Calculated properties

Compound, Symmetry, Theory, Remark, ΔH_mix from the P63/mmc end members Hf and Ti [meV atom⁻¹]
HfTi3, Imm2, DFT (PBE), doubtful: it includes the strain energy of another functional's geometry, 34.62